Task: estimate the HSE06 result for CaMgY4O8 (space group Amm2) (remark: doubtful: it includes the strain energy of another functional's geometry).
Answer: energy of mixing from CaY2O4 and MgY2O4 in the Cmcm structure 3.288 meV/atom

Task: estimate the rigid-ion Morse (force field) result for Ca3MgO4 (space group Cmmm).
Answer: volume 12.7 Å³ per atom

Task: estimate the HSE06+BSE result for YAuO$_{2}$ (space group R$\bar{3}$m, No. 166).
Answer: reflectance at 589 nm 19.44 % and refractive index at 589 nm 2.577

Q: What does PBEsol give for BaSrF$_{2}$ (space group R$\bar{3}$m, No. 166) (-1.5% (0001) biaxial strain)?
A: The volume is 26.9 Å³ per atom.

Task: estimate the HSE06 result for NaLu$_{2}$NbO$_{6}$ (space group R3, No. 146).
Answer: volume 13.3 Å³ per atom

Q: What does r2SCAN+rVV10 give for RbKAg2Se2 (space group P4mm)?
A: The energy of formation is -0.78 eV per atom.

When unstrained TaNO (P21/c) is measured, the band gap is 2.4 eV (powder, metal-loaded photocatalyst).
Task: estimate the optB88-vdW result for TaNO (space group I41md) (-4.5% biaxial strain in the (001) plane).
Answer: calculated band gap 1.93 eV

Q: What does HSE06 give for TiVGaAl (space group Pmmm, No. 47)?
A: The density of states within about 0.2 eV of the Fermi level is 0.420 states/eV per atom, the mean Fermi velocity is 5.406 10⁵ m/s, the shear modulus (Hill average) is 77.28 GPa, the Young's modulus (Hill average) is 195.8 GPa, the Poisson's ratio (Hill average) is 0.267 and the longitudinal speed of sound in a polycrystal is 6.641 km/s.

Q: What does r2SCAN give for BaBiO$_{2}$I (space group I4mm, No. 107) (sheared by +2.25% between the [100] and [001] axes)?
A: The mean distance to the nearest neighbour is 2.600 Å, the shortest distance from Bi to its first shell of neighbours is 2.252 Å and the longest distance from Bi to its first shell of neighbours is 2.281 Å.

Q: What does PBEsol give for PrFe$_{2}$ (space group Fd$\bar{3}$m, No. 227) (remark: doubtful)?
A: The net moment is 0.35 μB per atom.

Task: estimate the PBEsol result for CsCuF$_{5}$ (space group Immm, No. 71).
Answer: lowest optical phonon at the zone centre (negative if imaginary) 54.75 cm⁻¹

Task: estimate the HSE06+BSE result for Rb$_{2}$AuCl (space group R$\bar{3}$m, No. 166).
Answer: binding energy of the lowest direct exciton 1.308 eV and energy of the lowest bright exciton 2.196 eV

Task: estimate the MACE-MPA-0 (machine-learned potential) result for BaCuBSe3 (space group C2/m).
Answer: bulk modulus 24 GPa

Q: What does LDA give for SiGe4C (space group P3m1)?
A: The lowest optical phonon at the zone centre (negative if imaginary) is 67.82 cm⁻¹.

Q: What does HISS give for CrMo3Ru2 (space group R-3m) (+1.2% biaxial strain in the (11-20) plane)?
A: The calculated band gap is 0.00 eV.

Task: estimate the SCAN result for Zr2Ru (space group I4/mmm).
Answer: density of states within about 0.2 eV of the Fermi level 0.925 states/eV per atom and mean Fermi velocity 3.527 10⁵ m/s

Q: What does r2SCAN give for Li6NO5I (space group F-43m) (remark: doubtful)?
A: The hole mass (harmonic mean over directions) is 2.997 m_e.

Q: What does HSEsol give for NbW (space group Pm$\bar{3}$m, No. 221) (remark: doubtful: it includes the strain energy of another functional's geometry)?
A: The energy relative to the Cmmm structure is 23.06 meV/atom.

Task: estimate the PBEsol result for ScZr$_{3}$N (space group Pm$\bar{3}$m, No. 221).
Answer: density of states within about 0.2 eV of the Fermi level 0.922 states/eV per atom, shear modulus (Hill average) 69.87 GPa, Young's modulus (Hill average) 178.4 GPa, elastic constant C11 212.3 GPa, elastic constant C12 93.88 GPa and elastic constant C44 78.04 GPa

Q: What does r2SCAN give for InAl$_{3}$P$_{3}$As (space group Pmm2, No. 25) (+1.5% (001) biaxial strain) (remark: without LO-TO splitting)?
A: The top optical phonon is 437 cm⁻¹.

Task: estimate the r2SCAN+D3(BJ) result for 1T-ZrTe$_{2}$ (space group P$\bar{3}$m1, No. 164) (uniaxially strained by +1.5% along [1$\bar{1}$00]).
Answer: density of states within about 0.2 eV of the Fermi level 0.204 states/eV per atom, mean Fermi velocity 3.712 10⁵ m/s, energy relative to the unstrained cell 1.424 meV/atom and uniaxial stress, positive in tension 1.018 GPa

Q: What does HSE06 give for Ni$_{4}$Sn$_{5}$Ge$_{3}$ (space group P$\bar{4}$3m, No. 215) (uniaxially strained by +2.4% along [001]) (remark: without LO-TO splitting)?
A: The top optical phonon is 216 cm⁻¹.

Q: What does PBEsol give for RbNaSn$_{2}$Cl$_{6}$ (space group R3, No. 146)?
A: The elastic constant C13 is 10.42 GPa, the elastic constant C33 is 14.94 GPa, the elastic constant C44 is 5.25 GPa, the Poisson's ratio (Hill average) is 0.417, the longitudinal speed of sound in a polycrystal is 2.304 km/s and the transverse speed of sound in a polycrystal is 0.868 km/s.

Q: What does r2SCAN+SOC give for ZrTiCo$_{2}$Cu$_{2}$In$_{2}$ (space group P$\bar{4}$m2, No. 115) (-0.8% (110) biaxial strain)?
A: The density of states within about 0.2 eV of the Fermi level is 0.880 states/eV per atom, the energy relative to the unstrained cell is 1.025 meV/atom and the mean in-plane stress, positive in tension is -1.283 GPa.